DFT results

Crystal & Symmetry & System & Method & Remark & Result \\
\hline
otherwise H-terminated Si(110) & - & band of the bend of GeH bonded to Ge and two Si (2 modes per cell) at the reacting site after the step GeH4(g) → GeH3* + H* (at two bonded surface atoms (bare Ge and bare Ge)), lateral cell size 1.3 nm² & DFT-PBEsol & not checked against measurements; the product may have lower forms & I$_{IR}$ per cell (E ⊥ surface) 0.8 km/mol \\
amorphous HfO$_2$ bearing 6.7 OH groups per square nanometer & - & Cl atom (in C2H6ClSi; bonded to Si; accepting an H bond from O) of reacted SiMe2Cl2 (split into C2H6ClSi (on O) and Cl (on Hf)), surface concentration Γ = 0.84 nm⁻² & PBEsol ΔSCF on r2SCAN+rVV10 geometries & not checked against measurements; one small patch, and a learned potential made the glass; other products may be lower & core-level Cl 2p3/2 binding-energy shift (relative to Cl bonded to Si in gaseous SiMe2Cl2) -1.57 eV \\
N_O defect in melt-quenched amorphous InGaZnO$_4$ (quench rate: 270 K/ps) & - & O site with initial bond lengths O–Ga = 1.87 and 1.92 Å, O–In = 2.18 Å, O–Zn = 2.22 Å & DFT-r2SCAN & a learned potential made the glass; not checked against measurements, and a related check on crystals missed; one site in one model; may include the glass's own relaxation; includes a lasting rearrangement of the glass & (+1/-1) charge transition level above the VBM 0.60 eV \\
β-Si3N4 & P63/m & O on N's site next to interstitial H, on the N site with 3 Si neighbours at a mean 1.73 Å, net spin 1 μB at charge -1 and 0 μB at charge -2, in a metastable form at charge -2 & DD-r2SCAN & one charge is never the lowest (negative U); a lower electronic state was found; the pair isn't bound at some charges; such values missed their lab check & lattice relaxation energy in charge state -1, starting from the relaxed structure of charge state -2 2.16 eV; Huang–Rhys factor in charge state -1, starting from the geometry of charge state -2 42; effective phonon energy ħΩ in charge state -1, along the -1/-2 configuration coordinate 48 meV; lattice relaxation energy in charge state -2, starting from the relaxed structure of charge state -1 1.67 eV; Huang–Rhys factor in charge state -2, starting from the geometry of charge state -1 29; effective phonon energy ħΩ in charge state -2, along the -1/-2 configuration coordinate 54 meV \\
hexagonal La2O3 & P-3m1 & Al on La's site next to Zr on La's site, charge -1, C1 symmetry, local vibrational mode: the 2nd highest of 4 found about its light atoms & DFT-r2SCAN & - & proportion of the vibrational mode's kinetic energy localised on the aluminum of the defect 0.44; fractional contribution to the kinetic energy of the mode from one oxygen atom located 1.79 Å from the defect aluminum 0.29; fractional contribution to the kinetic energy of the mode from one oxygen atom located 1.78 Å from the defect aluminum 0.22; vibration angle of the defect's Al atom with respect to the c-axis 88 degrees \\
cubic Co & Fm-3m & close-packed B-type step (triangular microfacet) on the (111) surface, no reconstruction, monolayer-high, from the (775) vicinal surface with 13.4 Å wide terraces & r2SCAN+rVV10 on rescaled PBEsol geometries & such dipoles came out smaller than the few measured ones & step dipole moment per repeat unit (positive when it reduces the work function) 0.217 D \\
α-AlF$_3$ (11-20) surface & - & ligand transfer F* + Sn(acac)2 → acac* + SnF(acac), which hands acac to a top Al atom (originally bonded to 5 F), lateral cell area of 1.39 nm² & RPBE//r2SCAN+rVV10 & not checked against measurements & energy of the most strongly bound state found relative to the separated reactants -1.94 eV; reaction energy from the strongest-bound state located to the separated products 0.76 eV \\
In-Ga-Zn oxide (amorphous, 5:1:6 metal atomic ratio) & - & In atom (bonded to 5 O and 1 H; to 5 O without the defect; 2.00 Å from the defect) at an O vacancy with one H 2.1 Å away (charge -1; as H on metal; the missing O was bonded to 2 In and 2 Zn; the metals nearest to the vacant site are In at 1.4 Å, Zn at 2.2 Å, Zn at 2.6 Å, Zn at 2.7 Å and In at 2.7 Å) & DFT-r2SCAN & not checked against measurements; a learned potential made the glass; the structure isn't a minimum in HSE06; it may ionize in a larger cell; metals trap two of the electrons, and in HSE06 such forms are almost never as stable as charge +1; without the cell's charged background, about 0.2 eV higher per unit of positive charge; with the core hole its sign may differ & initial-state In 1s core-level binding energy shift relative to the In average in the defect-free film -0.25 eV; initial-state ΔBE(In 1s) vs. the same atom without the defect -0.22 eV \\
amorphous Ga-Zn oxide (Ga:Zn = 1:1) & - & H atom (neighbours Ga at 1.66 Å (which has 3 O), Zn at 1.71 Å (2 O); nearest O at 2.83 and 2.92 Å) at an O vacancy holding one H (charge +1; as H on metal; the missing O was bonded to 2 Ga and 1 Zn; nearest metals Ga at 1.8 Å, Zn at 2.0 Å, Ga at 2.8 Å, Ga at 3.5 Å and Ga at 3.6 Å) & HSE06 on r2SCAN geometries & such values missed their lab check, which had only other elements; a learned potential made the glass & ²H NMR quadrupolar coupling parameter C_Q 0.086 MHz; η$_Q$ 0.17 \\
In-Ga-Zn oxide (amorphous, 2:3:1 metal atomic ratio) & - & Zn atom (bonded to 4 O; 3.20 Å from the defect) at interstitial H (charge +1; as a hydroxyl; nearest metals Ga at 2.5 Å, In at 2.6 Å, In at 2.6 Å, In at 2.8 Å and Zn at 3.2 Å) & HSE06 on r2SCAN geometries & such values missed their lab check; a learned potential made the glass; includes a lasting rearrangement of the glass; the sign means little, as η is near 1 & ⁶⁷Zn quadrupolar coupling constant C_Q 25.7 MHz \\
amorphous GaZnO_x (Ga/Zn = 1/5) & - & O atom (bonded to 4 Zn at 1.92 to 2.03 Å), sample 7, generated by quenching, no defect introduced & DFT-r2SCAN & such values missed their lab check; a learned potential made the glass & ¹⁷O C_Q -2.20 MHz; η$_Q$ 0.66 \\
bare Ge(100), with buckled dimers (p(2×2)) & - & O atom (bonded to C and Si, and to Ge of the surface) of intact adsorbed SiMe3(OMe), coverage 0.78 per nm² & r2SCAN ΔSCF on r2SCAN+rVV10 geometries & not checked against measurements & core-level O 1s binding-energy shift (relative to O bonded to C and Si in gaseous SiMe3(OMe)) 0.34 eV; initial-state part of the O 1s shift (relative to O bonded to C and Si in gaseous SiMe3(OMe)) 2.73 eV; final-state (screening) part of the O 1s shift (relative to O bonded to C and Si in gaseous SiMe3(OMe)) -2.39 eV \\
gas-phase oxidative addition MoCp2 + GeH4 → MoH(GeH3)Cp2 & - & - & transition-state theory with Eckart tunneling on ωB97M-V//ωB97X-D3(BJ) & this method missed its lab check on rates; spin-contaminated; needs a change of spin, so may be far slower; another path, which needs no crossing of spins, may set the rate; may be far slower at low pressure & log10 of the singlet-channel reaction efficiency k/k$_{coll}$ at 100 °C in the high-pressure limit -8.2; log10 of the singlet-channel reaction efficiency k/k$_{coll}$ at 200 °C in the high-pressure limit -7.2; log10 of the singlet-channel reaction efficiency k/k$_{coll}$ at 300 °C in the high-pressure limit -6.5; log10 of the singlet-channel reaction efficiency k/k$_{coll}$ at 400 °C in the high-pressure limit -6.0 \\
amorphous MgSiO3 & - & one Ar atom, at one cell's bottleneck, in a ring of 2 Mg, 4 Si and 6 O atoms, centred 1.75 Å from the nearest atom of the undisturbed glass, closest contact Ar to O 2.41 Å & r2SCAN+rVV10 & not checked against measurements; a learned potential made the glass & energy barrier for permeation from the gas phase to the highest saddle point on the most favourable path through the glass 3.40 eV; overall diffusion barrier along the optimal minimum-energy path (MEP) through the glass, referenced to the lowest-energy site 2.71 eV; zero-point energy correction to the permeation barrier 0.03 eV \\
amorphous InGaO_x (In/Ga = 1/2) & - & O atom (bonded to 3 Ga at 1.85 to 1.96 Å) (the higher in coupling of 2 such), sample 4, generated by quenching, no defect introduced & HSE06 on r2SCAN geometries & such values missed their lab check; a learned potential made the glass & ¹⁷O C_Q 5.88 MHz \\
In-vacancy defect near the Al$_2$O$_3$–In$_{0.5}$Ga$_{0.5}$As(001) (cation-terminated) interface & - & 9.3 Å into the In0.5Ga0.5As from interface 2, the lower cation-terminated (001) face of In0.5Ga0.5As against Al2O3, at a site bonded to 4 As, Fermi level at the VBM of In0.5Ga0.5As, against tetragonal In & HISS & one site in one model; the defect moves or rebonds away from this site; a hybrid's energy for a metal is a doubtful reference; not checked against measurements & formation energy, charge state +3 2.85 eV; formation energy, charge state +2 3.39 eV; formation energy, charge state +1 3.45 eV \\
SiH$_2$I(ads) on TaSi$_2$(10-12) (Si-term., 7.9 CH$_3$/nm² preadsorbed) & - & simulation cell of 1.53 nm² in the surface plane & r2SCAN+rVV10//rev-vdW-DF2 & the same calculation in rev-vdW-DF2 missed its lab check on clean surfaces; the surface itself rearranges; the layer rearranges into a higher form than its reference, and a lower one may exist; an adsorbed state may be short-lived; the layer has a lower arrangement that the search missed & ΔE$_f$ (vs. SiH$_4$(g), HI(g), H$_2$(g)) -1.28 eV; adsorption energy penalty vs. the clean surface (positive = weaker binding) 0.59 eV \\
wurtzite GaN & P6$_3$mc & Ga-site Fe next to Ga-site Si, charge +1, spin 5/2, about C1 symmetry, nucleus: Ga with 4 N at 1.94 to 1.96 Å, 3.2 Å from the atom with the most spin & DFT-HSE06 & the isotropic part lacks core polarization & gallium-69 hyperfine parameter along the principal axis of weakest coupling 4.58 MHz; ⁶⁹Ga A-tensor eigenvalue of intermediate magnitude 5.29 MHz; ⁶⁹Ga principal hyperfine coupling constant (largest in magnitude) 7.99 MHz \\
alpha-quartz GeO2 & P3121 & Pt migration by the interstitial mechanism, path: the lowest for long-range travel along one line, charge 0 & DFT-r2SCAN & a rival form or path lies close; not checked against measurements & lowest eigenvalue of the saddle-point elastic dipole tensor relative to the orientation-averaged ground state (positive for lattice expansion) -3.5 eV; ΔP$_2$ (ΔP$_1$ ≤ ΔP$_2$ ≤ ΔP$_3$), principal values of the saddle-point elastic dipole minus the orientation-averaged ground-state dipole, positive = expansive 1.4 eV; maximum eigenvalue of the elastic dipole difference P$_{saddle}$ − ⟨P$_{gs}$⟩, with ⟨ ⟩ the average over orientations (positive = expansive) 4.9 eV \\
cubic AlSc & Pm-3m & Sc-site Ir, chemical potentials bounded by the elemental phases or spontaneous vacancy formation, competing compounds not considered & RPBE on r2SCAN geometries & not checked against measurements; may not be converged with the cell's size & solution energy of Ir under Sc-rich conditions, relative to bulk Ir -0.26 eV; solution energy of Ir under Al-rich conditions, relative to bulk Ir -1.13 eV \\
Zn atom dissolved interstitially in amorphous Zr$_2$Al$_2$O$_7$ & - & ensemble mean over amorphous models, lowest-energy site in each & DFT-r2SCAN & not checked against measurements; a learned potential made the glass; charge or spin leaves the guest in some cells & (+2/0) charge transition level above the VBM 3.22 eV \\
hydroxylated (101) face of α-cristobalite SiO$_2$ with 4.9 OH nm⁻² present as single silanols & - & band of the antisymmetric Si-O stretch of O bonded to two Si (2 modes per cell) at the reacting site after the step O-H* + SiPh(OMe)3 → O-SiPh(OMe)2* + MeOH, lateral cell size 1.6 nm² & r2SCAN+rVV10 & such values missed their lab check in r2SCAN+rVV10; the product may have lower forms & min. harmonic freq. in the band 1147 cm^-1; highest harmonic frequency in the band 1162 cm^-1; harmonic wavenumber ν̃ probed by a surface-normal electric field 1161 cm^-1; harmonic vibrational frequency (E ∥ surface) 1150 cm^-1 \\
surface reaction SiH$_2$I$_2$* → SiHI$_2$* + H* on CsCl-type RuSi (110), Ru/Si-terminated, carrying 12.3 O per nm² beforehand & - & simulation cell of 0.97 nm² in the surface plane & optB88-vdW//rev-vdW-DF2 & the same calculation in rev-vdW-DF2 missed its lab check on clean surfaces' barriers; the layer has a lower arrangement that the search missed; the surface itself rearranges; counts from the reactant's rearranged layer; the search may have missed a lower arrangement of the layer; may include a further rebuilding of the surface & apparent activation barrier, referenced to the gas-phase reactant 0.19 eV \\
4H-CSi & - & Si-site Sc next to F in an interstitial position, 4H polytype, charge -1, spin 1/2, on the quasi-cubic site of Si, about C1 symmetry, nucleus: Si with 4 C at 1.87 to 1.91 Å, 1.89 Å from the atom with the most spin & DFT-HSE06 & this charge is never the stable one & Voronoi spin population of the atom 0.000 electrons; PAW-sphere s spin population of the atom -0.003 electrons; N$_p$↑ − N$_p$↓ in the atom's PAW sphere -0.009 electrons; atomic d spin population ρ$_d$ (PAW sphere) 0.008 electrons \\
crystalline AlAs (F-43m) containing 6.25 Zn_Al impurities per hundred Al sites (1.4×10²¹ cm⁻³) & - & without spin-orbit coupling, periodic arrangement of neutral dopant atoms, undoped bulk r2SCAN cell dimensions & TASK on r2SCAN geometries & not checked against measurements & free-hole count per dopant 1 \\
reaction Ru(CH3NC(CH3)NCH2)(Me-amd)* → Ru(Me-amd)* + CH3NC(CH3)NCH2* on Ru(10-15) & - & Me-amd: N,N'-dimethylacetamidinate & harmonic transition-state theory on optB88-vdW//rev-vdW-DF2 & the same calculation in rev-vdW-DF2 missed its lab check on barriers & log10(k$_1$/s⁻¹), forward step, T = 200 °C 11.0; log10(k$_1$/s⁻¹), forward step, T = 300 °C 11.3; log10(k$_1$/s⁻¹), forward step, T = 400 °C 11.5; log10 of the reverse reaction rate per site in s⁻¹ at unit coverages and 300 °C 6.9 \\
BiSbTe3 & P2/m & Ta on Bi's site, an ordered alloy, with the pure elements as reservoirs & DFT-HSE06 & an unsure finite-size correction; a hybrid suits this metal reservoir poorly; not checked against measurements & ΔH$_f$ (E$_F$ = E$_{VBM}$ + E$_g$/2) 0.24 eV; formation energy (charge +2, Fermi level at VBM) -0.39 eV; formation energy (charge +1, Fermi level at VBM) 0.04 eV \\
GaMe3 adsorbed on zinc-blende ZnS(110), with one H2S for each top Zn, a third of them split into SH and H & - & coverage 0.82 per nm², intact & rev-vdW-DF2//r2SCAN+rVV10 & not checked against measurements & E$_{ads}$ (negative for stable adsorption) -0.66 eV \\
cubic ordered Mg$_{0.75}$Cd$_{0.25}$Te & P-43m & Mg-site Rh, alloy with an ordered atomic arrangement & DD-RSH-CAM & spin-orbit coupling matters here, and is left out; less sure for a partly filled d or f shell & (+1/0) charge transition level above the VBM 0.28 eV; (+1/0) charge transition level below the CBM 3.07 eV; (0/-1) charge transition level above the VBM 2.00 eV; (0/-1) charge transition level below the CBM 1.36 eV \\
H interstitial in 4:1:1 (In:Ga:Sn) amorphous In-Ga-Sn oxide & - & model 6 (155 atoms/cell) & HSE06 (relaxed in HSE06) + transition-state theory with r2SCAN prefactors & a learned potential made the glass; the activation energy is too high, to judge by measurements on In-Ga-Zn oxides & diffusion activation energy of the defect (charge state +1, 100–400 °C) 1.54 eV; log10 of the frequency factor D$_0$ for diffusion in cm²/s, charge +1, 100–400 °C -0.7 \\
the reaction Zr(CH3CH(CH2)CH3)I3* → ZrI3* + CH3CH(CH2)CH3* on Al-terminated D023-ZrAl3(110) & - & - & r2SCAN+rVV10//rev-vdW-DF2 & this method puts whole depositions too far uphill & reaction energy at infinite separation of the adsorbed species 0.23 eV \\
IM2 in H2O-driven scission of the Si–O bond of the SiO$_2$ model cluster SiF$_3$–OSiH$_3$ in water & - & 4 further explicit waters, in pure water, associative path; at this point: adduct & ωB97M-V/SMD//B3LYP-D4 & - & Wiberg bond index of the Si–O bond to the leaving group 0.66; central Si atomic charge (IAO) 2.00 e; leaving O atom charge (IAO) -1.01 e \\